* Pb2CdSn3S6 in C2/m: SevenNet-l3i5 (machine-learned potential) bulk modulus B_0 30 GPa
* MgRhCuZn in Pmmm: r²SCAN ΔE_f -0.3 eV atom⁻¹